First-principles data

[harmonic transition-state theory on RPBE//rev-vdW-DF2] scission of Ti(C₂H₅)F₃* into Ti(C₂H₄)F₃* and H* on γ-TiAl(110) terminated by Al (remark: the barrier may be too low, as DFT didn't follow the whole path): log10 of the forward rate constant in s⁻¹ (200 °C) = 6.7, log10 of the forward rate constant in s⁻¹ (300 °C) = 7.8, log10 of the forward rate constant in s⁻¹ (400 °C) = 8.6, log10 of the backward rate constant in s⁻¹ (300 °C, per site at unit coverages) = 10.5
[rev-vdW-DF2] N₂H₄ on the (110) surface of molybdenum precovered with 1.7 (CH₃)₃CN species per nm², slab cell with a surface area of 1.75 nm²: net Bader charge on the adsorbate = 0.02 e, work function change on adsorption = -0.47 eV, highest harmonic wavenumber of the adsorbate = 3328 cm-1